Simulation summary

Q: What does DFT (PBEsol) give for ordered Hf0.5Ti0.5CrN2 (#10) (on the lattice of HfTiV2N4)?
A: The electronic density of states near the Fermi level (within about 0.2 eV) is 0.273 states/eV per atom, the spin polarisation of the electronic states near the Fermi level is -48.65 % and the max. atomic spin moment m_s is 2.291 Bohr magnetons.